Simulation summary

formula  space group  theory  density of states effective mass for electrons [m_e]  effective density of states in the conduction band at 300 K [per cm³]  energy separation to the next conduction band [eV]  valence-band hole effective mass [m_e]  hole density-of-states effective mass [m_e]  effective valence band density of states (300 K) [per cm³]
AuK$_{4}$Br$_{2}$Cl  P2/m  r2SCAN+rVV10  1.0  2.6e+19  1.03  2.5  4.4  2.4e+20